LuAg2In in I4/mmm, no. 139; DFT (PBEsol) (remark: doubtful: the k-mesh, or the interpolation on it, may be too coarse); a: 4.782 Å; length of lattice vector c: 6.884 Å
Sc2GaAlN4 in I-4, no. 82; r2SCAN meta-GGA; a: 4.699 Å; length of lattice vector c: 9.161 Å; density: 3.984 g cm⁻³; average nearest-neighbor distance: 1.964 Å; shortest Ga–neighbor distance in the first coordination shell: 1.978 Å; d_max from Ga to its first coordination shell: 1.978 Å
Li2H4O2BrI in Pmm2, no. 25; r2SCAN meta-GGA; a: 4.211 Å; b lattice parameter: 6.192 Å; length of lattice vector c: 5.460 Å; density: 2.995 g cm⁻³; average nearest-neighbor distance: 1.501 Å; shortest Li–neighbor distance in the first coordination shell: 2.032 Å
GaBNAs in P-6m2, no. 187; r²SCAN+D3(BJ); a: 3.276 Å; density: 4.383 g cm⁻³; average nearest-neighbor distance: 1.891 Å; shortest B–neighbor distance in the first coordination shell: 1.891 Å; d_max from B to its first coordination shell: 1.891 Å